First-principles data

hybrid DFT (HSE06) run on zircon-type hafnium orthosilicate, complex formed by F replacing O and Y replacing Hf, charge -1, spin 1/2, about Cs symmetry, nucleus: O with 1 Si at 1.64 Å and 2 Hf at 2.12 to 2.18 Å, 2.88 Å from the atom with the most spin (remark: this charge is never the stable one) finished: isotropic ¹⁷O hyperfine constant A_iso = -65.7 MHz, anisotropic ¹⁷O hyperfine coupling constant b (A∥ = a + 2b) = -7.56 MHz, quadrupolar coupling constant χ of oxygen-17 = -2.69 MHz, asymmetry parameter η = 0.76, Voronoi spin population of the atom = 0.068 electrons, PAW-sphere s spin population of the atom = 0.007 electrons
HISS run on rutile TiO2 (P42/mnm), W on Ti's site, net spin 1 μB at charge +1 and 2 μB at charge 0 (remark: depends on the cell's size; from an extrapolated curve; such barriers missed their lab check, and real ones can be far lower) finished: classical thermal barrier for electron capture from the 1D configuration-coordinate model, starting charge state +1 = 0.03 eV, Marcus barrier for electron capture in charge state +1 = 0.02 eV
DFT (r2SCAN) run on SiO2, recoiling Si atom, α-quartz structure, bonded to 4 O, 180-atom cell at 0 K, kicked along [-0.41 0.18 0.24 -1], 51° from pointing at a bonded neighbour, on a line that passes 1.2 Å from the O atom 1.1 Å ahead, one trajectory after a recoil of 32.6 eV (remark: not checked against measurements) finished: stored energy E_stored of the displacement damage after structural relaxation = 9.51 eV
PBE0-D4//rev-vdW-DF2 run on solid Fe(C5Me5)(C11H11) (C11H11 has SMILES Cc1ccc(C)[c-]2cccc12), molecular crystal, space group P21/c, 4 formula units per primitive cell (remark: the same calculation in rev-vdW-DF2 missed its lab check on differences between like compounds) finished: static energy of sublimation ΔE_sub, phonons and molecular vibrations excluded = 103.2 kJ/mol, Δ_subH at 298 K (approximated by static Δ_subE − 2RT) = 98.2 kJ/mol, D4 dispersion contribution to the static sublimation energy = 120.5 kJ/mol
RPBE//r2SCAN+rVV10 run on hydroxylated HfO2(-111) of the monoclinic phase, with 2.3 terminal and 2.3 bridging OH groups per nm², reaction O-H* + BBr3 → O-BBr2* + HBr (first ligand exchange), 1.31 nm² cell (remark: not checked against measurements) finished: reaction energy from separated reactants to separated products = -0.36 eV, ΔE from infinitely separated reactants to infinitely separated products for the best of the sites tested = -1.21 eV
r2SCAN+rVV10 run on single Ga adatom on clean MgO(100) (remark: this method missed its lab check on barriers) finished: adatom migration barrier for hopping in the most favourable direction = 0.117 eV
PBEsol on HSE06 geometries run on beta-silicon nitride, Ag replacing Si, charge -1, spin 1, about Cs symmetry, nucleus: Si with 4 N at 1.69 to 1.74 Å, 3.19 Å from the atom with the most spin, mean of 2 alike finished: Voronoi spin population of the atom = 0.011 electrons
DFT (PBEsol) run on bare Mo(110), band of the antisymmetric deformation of CH3 bonded to C (8 modes per cell) at the reacting site after the step SiH3(NiPr2) → SiH3* + NiPr2*, 1.1 nm² cell (remark: such values missed their lab check in r2SCAN+rVV10; the product may have lower forms) finished: ω_harm (intensity-weighted mean) = 1409 1/cm
DFT (r2SCAN) run on amorphous In-Zn mixed oxide with a molar In-to-Zn ratio of 1:1, O atom (bonded to 2 In and 2 Zn; 3.26 Å from the defect) at an O vacancy (charge +2; the missing O was bonded to 2 In and 2 Zn; nearest metals Zn at 2.1 Å, Zn at 2.2 Å, In at 2.3 Å, In at 2.8 Å and In at 3.3 Å) (remark: such values missed their lab check; a learned potential made the glass) finished: NQCC C_Q for ¹⁷O = -2.78 MHz, electric field gradient asymmetry parameter = 0.73
PW6B95-D3(BJ)//ωB97X-D3(BJ) run on the gas-phase protolysis SiH(N(CH3)2)(OH)2 + H2O → Si(N(CH3)2)(OH)3 + H2 finished: enthalpy change from reactants to products at 298 K = -107.9 kJ/mol
HSE06 ΔSCF on r2SCAN geometries run on amorphous Ga-Zn oxide (Ga:Zn = 2:1), Ga atom (neighbours O at 1.82, 1.85, 1.90 and 1.91 Å; nearest metal Ga at 3.02 Å; 2.16 Å from the defect) at an O vacancy (charge +2; the missing O was bonded to 2 Ga and 2 Zn; nearest metals Ga at 2.2 Å, Zn at 2.4 Å, Ga at 2.4 Å, Zn at 2.7 Å and Zn at 2.8 Å) (remark: not checked against measurements; a learned potential made the glass; without the cell's charged background, about 0.2 eV higher per unit of positive charge) finished: ΔBE(Ga 2p) relative to the Ga mean in the defect-free film = 0.71 eV
r2SCAN on HSE06 geometries run on 4H-silicon carbide, complex formed by P replacing Si and Ti replacing Si, 4H polytype, charge 0, spin 1/2, on the quasi-cubic site of Si and the quasi-cubic site of Si, about C1 symmetry, nucleus: C with 3 Si at 1.84 to 1.85 Å and 1 Ti at 2.11 Å, 2.11 Å from the atom with the most spin (remark: in a test radical the isotropic part was over 25% off the all-electron value) finished: ¹³C Fermi contact term a = -11.4 MHz, ¹³C anisotropic hyperfine parameter b (A∥ = a + 2b) = -0.74 MHz
DFT (r2SCAN) run on amorphous indium gallium zinc oxide with an atomic ratio of In:Ga:Zn = 4:1:1, O atom (bonded to 3 In; 3.37 Å from the defect) at an O vacancy (charge 0; the missing O was bonded to 4 In; nearest metals In at 1.9 Å, In at 2.2 Å, In at 2.3 Å, In at 2.7 Å and In at 3.9 Å) (remark: such values missed their lab check; a learned potential made the glass) finished: NQCC C_Q for ¹⁷O = 4.41 MHz, electric field gradient asymmetry parameter = 0.83
optB88-vdW//rev-vdW-DF2 run on Ru(Me-amd)2(CO)2 adsorbed on Ru(10-15) precovered with 10.6 B per nm², 1.69 nm² cell, Me-amd: N,N'-dimethylacetamidinate (remark: the same calculation in rev-vdW-DF2 missed its lab check on clean surfaces; the surface itself rearranges; a bond is so stretched that an adsorbate may be little more than its pieces; an adsorbed state may be short-lived; the search may have missed a lower arrangement of the layer; the clean surface was searched harder than the layer; it binds differently on the clean surface) finished: change in adsorption energy relative to the clean surface (positive = weaker binding) = 2.21 eV
PBE0-D3(BJ)//ωB97X-D3(BJ) run on Nb(CH3)3Cl2 + HCOOH → Nb(HCOO)(CH3)3Cl + HCl (gas-phase protonolysis) (remark: the same calculation in ωB97M-V missed its lab check on transition metals' reaction enthalpies) finished: enthalpy change from reactants to products at 298 K = 22.5 kJ/mol
rev-vdW-DF2 on r2SCAN+rVV10 geometries run on organosilicate glass (SiCOH) with CH2 as a quarter of its bridges (modelled as Si32C16O48H32), reaction Si-O + H2S → Si-SH + H-O of one molecule with one Si-O bond, at one 1.62 Å bond picked for a low product, with the attacked Si bonded to 4 O, and the leaving O to 2 Si at an angle of 131° to the bond (remark: the same calculation in r2SCAN+rVV10 missed its lab check on reaction energies; the glass is a bond-switching model) finished: ΔE_rxn (vs. free molecule + empty glass, negative = favourable) = 0.28 eV
RPBE//rev-vdW-DF2 run on reaction Ru(chd)(CO)3* → Ru(cyclo[CH2CHCHCHCHCH])(CO)3* + H* on Al-terminated RuAl(100) precovered with 14.9 Al per nm², 1.61 nm² cell, chd: 1,3-cyclohexadiene (remark: the surface itself rearranges; the layer is metastable; the reactant is unbound in this method, so this means little) finished: forward activation barrier from the adsorbed reactant = 1.77 eV
HSE06 on r2SCAN geometries run on amorphous Ga2O3 (a-Ga2O3), Ga atom (bonded to 6 O at 1.90 to 2.26 Å), defect-free, quenched sample 6 (remark: such values missed their lab check; a learned potential made the glass) finished: quadrupole interaction constant C_Q of the ⁷¹Ga nucleus = -16.4 MHz
HSE06 ΔSCF on r2SCAN geometries run on amorphous indium gallium zinc oxide with an atomic ratio of In:Ga:Zn = 2:1:1, metal with a share of the trapped electrons at an O vacancy (charge 0) (remark: not checked against measurements; a learned potential made the glass; some sites may ionize in a larger cell) finished: average Zn 2p binding energy shift for 6 sites occupied by Zn, with respect to the Zn average in the defect-free film = 0.08 eV, Zn 2p CLS (min. of 6 Zn sites, site BE minus average Zn BE in the defect-free film) = -0.42 eV, highest Zn 2p core-level shift among 6 Zn sites, relative to the mean Zn 2p binding energy of the defect-free film = 0.48 eV, 1σ of the Zn 2p CLS (N = 6 sites with Zn as that atom) = 0.36 eV
rev-vdW-DF2 run on (0001)-oriented α-Al2O3 with a hydroxylated surface (15.3 bridging OH sites/nm²), band of the O-H stretch of OH bonded to two Al (the lower in wavenumber of 2 such; one mode per cell) at the reacting site before the step Ru(chd)(CO)3 → Ru(chd)(CO)2* + CO (chd = 1,3-cyclohexadiene), 1.4 nm² cell finished: mean length of the bonds involved in the stretch = 0.972 Å
DFT (r2SCAN) run on monoclinic HfO2(010) between W(110) electrodes with 5.6 more O per nm², O atom (bonded to 1 Hf at 2.06 Å and 3 W at 2.08 to 2.19 Å; 2.9 Å from the defect's centre; 1.3 Å outside the electrode's outer plane) at C on O's site (1.5 Å outside the electrode's outer plane) in a stack (remark: one small model of the interface) finished: q_Bader(O) in the ground state = -1.28 e
LAK on r2SCAN geometries run on amorphous Ga-Zn oxide (Ga:Zn = 1:2), Ga atom (bonded to 4 O; 3.26 Å from the defect) at interstitial H (charge -1; as H on metal; nearest metals Zn at 1.6 Å, Zn at 1.7 Å, Zn at 2.9 Å, Zn at 3.1 Å and Ga at 3.2 Å) (remark: such values missed their lab check; a learned potential made the glass; usually not the lowest form at this charge) finished: quadrupole interaction constant C_Q of the ⁷¹Ga nucleus = -17.7 MHz
HISS run on Cl_O in amorphous In-Ga oxide (In:Ga = 1:5), at an O site originally bonded to Ga at 1.83 Å, Ga at 1.95 Å, Ga at 1.95 Å (remark: a learned potential made the glass; not checked against measurements; one site in one model; one of its charges may have a lower form; includes a lasting rearrangement of the glass) finished: (+1/-1) defect level below the bottom of the conduction band = -0.26 eV
DFT (r2SCAN) run on amorphous indium gallium zinc oxide with an atomic ratio of In:Ga:Zn = 1:3:6, O atom (bonded to 2 Ga and 1 Zn; 2.65 Å from the defect) at an O vacancy with one H 3.7 Å away (charge -1; as H on metal; the missing O was bonded to 1 Ga and 3 Zn; the metals nearest to the vacant site are Ga at 1.3 Å, Ga at 1.7 Å, Zn at 2.3 Å, Zn at 3.3 Å and Zn at 3.4 Å) (remark: such values missed their lab check; a learned potential made the glass; metals trap two of the electrons, and in HSE06 such forms are almost never as stable as charge +1) finished: NQCC C_Q for ¹⁷O = 4.13 MHz, electric field gradient asymmetry parameter = 0.42